Q: What does PET-MAD, harmonic, on a structure that the potential relaxed and DFT didn't give for Th2SiP6O21 (P21)?
A: The lowest vibrational wavenumber among modes that double the unit cell (machine-learned force field, negative when imaginary) is 23 cm-1, the largest imaginary phonon frequency from a machine-learning potential (given as negative, 0 if none) is 0 cm-1, the upper limit of the phonon spectrum predicted by an ML potential is 1251 cm-1, the ⟨ω_ph⟩ (ML potential) is 504 cm-1, the upper-to-lower edge frequency ratio of the lowest phonon band gap (machine-learning potential, 1 if no gap) is 1.02 and the zero-point vibrational energy (ZPVE) from a machine-learning interatomic potential is 93.8 meV/atom.